Computed values

Within DFT-LDA, tetragonal La₂MnO₄ (I4/mmm, tetragonal) (remark: doubtful: it includes the strain energy of another functional's geometry) is found to have a formation energy of -3.03 eV per atom.